DFT results

| Crystal | Space group | System | Functional | Electron effective mass m* [mₑ] |
|---|---|---|---|---|
| KGeP | P63mc, no. 186 | - | DFT-PBEsol | 0.29 |
| chalcopyrite ZnSiAs2 | I-42d, no. 122 | +3.6% strain along [001], no Poisson relaxation | N12 | 0.06 |